First-principles data

Compound	Symmetry	System	Functional	Remark	Result
alpha-quartz SiO2	P3221	C on O's site next to Zr on Si's site	HSE06	the host may rearrange around C_O–Zr_Si(+1)	E(+1/0) - E_VBM 3.23 eV; E_CBM - E(+1/0) 4.56 eV
orthorhombic Mg2SnGeN4	Pmn21	vacancy on the N sublattice (V_N), site 2a at 0 0.36 0.11	r²SCAN with HSE06 band edges	-	full width at half maximum of the emission band at 300 K for hole capture at charge 0 0.45 eV
monoclinic zirconium dioxide	P21/c	defect pair of Zr-site Ca and O-site C (Ca_Zr–C_O)	HSE06	-	total spin moment for q = +4 0 μB; total spin moment for q = -1 1 μB; total spin moment for q = -2 0 μB; total spin moment for q = -4 0 μB
β-indium(III) sulfide	-	In-site Sn (Sn_In), site 8c at 0 0 0, in the growth that favours it most	r²SCAN with HSE06 band edges	further charges may be stable	defect formation energy at mid-gap -0.35 eV
tetragonal AgCuAl2Se4	I-42m	(103) face, terminated by a half layer of Ag over Se	r2SCAN	-	mean specific surface energy 0.41 J/m^2; directionally averaged mean tensile surface stress f 0.7 N/m
monoclinic hafnia	P21/c	defect pair of the F interstitial and Hf-site Si (F_i–Si_Hf)	HSE06	Si_Hf–F_i(+2) can rearrange into a lower defect; the host may rearrange around Si_Hf–F_i(0); Si_Hf–F_i can rearrange into a lower defect; the host may rearrange around Si_Hf–F_i(+2)	E(+2/0) - E_VBM 0.32 eV; E_CBM - E(+2/0) 5.37 eV
orthorhombic ordered Mg0.5Zn0.5Se	Pna21	vacancy on the Se sublattice (V_Se), site 4a at 0.09 0.13 0.38, in the growth that favours it most	r²SCAN+rVV10 with HSE06 band edges	-	defect formation energy at mid-gap 2.32 eV
orthorhombic LiZn(CO3)(OH)	Pmn21	(010) face, terminated by O over Zn, from the bulk band edges	HSE06	-	VBM depth below vacuum 8.10 eV
orthorhombic barium orthosilicate	-	Ba-site Pm (Pm_Ba), site 4c at 0.01 0.25 0.19	HSE06	-	no-phonon line energy for hole trapping by the defect in charge state 0 5.79 eV; lattice relaxation energy for hole capture by the 0 charge state 1.26 eV; mean phonon energy ħω for hole capture at q = 0 47 meV; classical barrier height Eb for nonradiative h⁺ capture at q = 0 4.05 eV; Eem (radiative h⁺ capture, initial charge 0) 4.52 eV; full width at half maximum of the emission band at 300 K for hole capture at charge 0 0.68 eV
2H-WS2	P63/mmc	Re on W's site next to a vacancy of W	HSE06	Re_W–v_W(-3) may not be converged	total spin moment for q = -3 0 μB
BAs0.969N0.031	F-43m	random alloy	r2SCAN	-	atomic volume 13.4 Å³ per atom
orthorhombic ZnInAlO4	Cmcm	Zn antisite on the In site (Zn_In)	HSE06	further charges may be stable	E(0/−1) - E_VBM 0.68 eV; E_CBM - E(0/−1) 2.65 eV
tetragonal MgIn2Sn	P4mm	(101) face, terminated by In over Sn and, on the other side, terminated by In over Mg	r2SCAN	-	mean specific surface energy 0.46 J/m^2; directionally averaged mean tensile surface stress f 0.8 N/m
tetragonal YCuOSe	P4/nmm	(102) face, terminated by CuO over Se, from the bulk band edges	r2SCAN	-	E_vac − E_CBM 2.57 eV
tetragonal La5AgZn4	P4/mmm	(100) face, terminated by 3 Zn (out of AgZn4) over 5 La	r2SCAN	-	work function Φ 3.77 eV
monoclinic Cs2CrH4F10	P21/c	(10-1) face, terminated by F over F and H, from the bulk band edges	r²SCAN+U	-	VBM depth below vacuum 8.14 eV